DFT results

According to r2SCAN, RhTeS2 in C2/m (+2.4% biaxial strain in the (001) plane, other dimensions held) has a min. optical phonon freq. at Γ (imag. as negative) of 22.06 1/cm.

At the optB86b-vdW level, Cd3HgS2Se2 in R3m (remark: doubtful: the gap is so narrow that the bands may be crossed or inverted) shows a theoretical Eg (direct) of 0.138 eV.

At the r2SCAN level, Sr4Te3 in R-3m (at 1 GPa) shows an a-axis lattice constant of 4.618 Å, a cell parameter along the c axis of 45.56 Å, a density of 4.342 g/cm³, an average nearest-neighbor distance ⟨dNN⟩ of 3.300 Å, a shortest Te–neighbor distance in the first coordination shell of 3.295 Å and a longest Te bond length in the first coordination shell of 3.313 Å.

According to HSE06, Ag₂Zn in #139 (remark: without LO-TO splitting) has a highest Γ-point phonon frequency of 158 1/cm.